Calculated properties

Q: What does ωB97X-D3(BJ) give for gaseous Y(SiH3)Cl2⁺ (doublet, cation of: dichloro(silyl)yttrium)?
A: The Y-Si distance is 3.485 Å, the Y-Cl distance (center to ligand) is 2.356 Å, the Cl-Y-Cl angle is 116 degrees, the smallest Cl-Y-Si angle is 92 degrees and the largest Cl-Y-Si angle is 93 degrees.